Calculated properties

Calculations on Ti3Zn7 (No. 12) with r²SCAN yield a resistivity–mean free path product along the worst axis of 26.3 ×10⁻¹⁶ Ω m² and a degree of transport spin polarisation of 6 %.
With r²SCAN shifted to the HSE06 gap, we obtain for Rb2SiP4O13 (No. 2) a refractive index at 589 nm for light polarized at 43° to b of 1.56, a refractive index at 589 nm in a direction 36° from the a axis of 1.56 and a n at 589 nm along the indicatrix axis 16° from the crystallographic c axis of 1.58.
With r²SCAN, we obtain for LaCoZn2 (Cmcm) an average volume per atom of 18.6 A^3/atom.
With r²SCAN, we obtain for Hf3Ru3Ge2Si (No. 189) a ΔHf of -0.90 eV per atom.